formula & system & theory & remark & strongest-binding-site segregation energy, relative to the most stable site in bulk Cu (negative if bound) [eV] \\
\hline
Ru at the Σ13 (431)[-111] symmetric tilt grain boundary in fcc Cu & 1.02 solute atoms per nm² & PBEsol & the same calculation in r2SCAN missed its lab check & -0.12 \\